First-principles data

At the PBEsol on r²SCAN+rVV10 geometries level, rutile TiO2 with 2 Ga for Ti and 1 O vacancy in 8 formula units (lowest arrangement found, stress-free, space group P1, the ideal rutile cell's axes a ≤ b) (remark: not checked against measurements) shows a mean Born effective charge of Ga along a of 3.22 e, a mean Born effective charge of Ga along b of 3.22 e, a mean Born effective charge of Ga along c of 3.99 e, a mean Born effective charge of Ti along a of 5.79 e, a mean Born effective charge of Ti along b of 5.81 e and a mean Born effective charge of Ti along c of 6.64 e.